Calculated properties

| Compound | Space group | System | Functional | Remark | Result |
|---|---|---|---|---|---|
| Fe5Co2Ni5 | C2/m, monoclinic | [010]–[001] shear strain: +3.38% | HSEsol | - | density of states within about 0.4 eV of the Fermi level 0.308 states/eV per atom; spin polarisation near the Fermi level -34.37 %; largest spin moment on one atom 3.312 μB |
| MgTi2O4 | Cmcm, orthorhombic | ε_biax = +3% in the (001) plane | MS-B86bl | - | density of states within about 0.4 eV of the Fermi level 0.456 states/eV per atom |
| Pd10SeS7 | P1 | - | r²SCAN+rVV10 | - | density of states within about 0.4 eV of the Fermi level 0.418 states/eV per atom |
| PbTa6C3Ge4 | R3m | - | DFT (LDA) | - | density of states within about 0.4 eV of the Fermi level 0.715 states/eV per atom |
| Pd9Ni2Au | P4/mmm, tetragonal | - | DFT (r2SCAN) | - | density of states within about 0.4 eV of the Fermi level 1.179 states/eV per atom; spin polarisation near the Fermi level -48.59 %; largest spin moment on one atom 1.050 μB |
| NbTaTi2O8 | C222, orthorhombic | - | DFT (LDA) | - | density of states within about 0.4 eV of the Fermi level 0.711 states/eV per atom; spin polarisation near the Fermi level 35.32 %; largest spin moment on one atom 0.365 μB |
| Sr2PdGa3 | Fmmm, orthorhombic | - | DFT (r2SCAN) | - | density of states within about 0.4 eV of the Fermi level 0.595 states/eV per atom |
| Ti3Ni4Ge4 | Immm | - | DFT-PBEsol | doubtful: the average over energy may be far from the value at the Fermi level itself, and can even change the other way | density of states within about 0.4 eV of the Fermi level 0.605 states/eV per atom |
| Ru6Al4SiGe | C2/m, monoclinic | - | DFT (LDA) | - | density of states within about 0.4 eV of the Fermi level 0.571 states/eV per atom |
| Ca7Bi3O2 | I4/mmm, tetragonal | - | DFT (LDA) | - | density of states within about 0.4 eV of the Fermi level 0.449 states/eV per atom |
| Hf6GeAs2 | P-62m | P-62m order with 42% unlike pairs | DFT-PBEsol | - | density of states within about 0.4 eV of the Fermi level 0.495 states/eV per atom; energy relative to the P-62m order with 50% unlike pairs 0.048 meV/atom |
| AgCu2O4 | Imma, orthorhombic | (010)-plane biaxial strain: -1.5%, cell clamped out of plane | rSCAN | - | density of states within about 0.4 eV of the Fermi level 0.434 states/eV per atom |